DFT results

Calculations on tetragonal PbBi2S2Te2 (space group I-4m2) with PET-MAD-S 1.6 (machine-learned potential) yield a volume per atom of 31.0 Å³ per atom.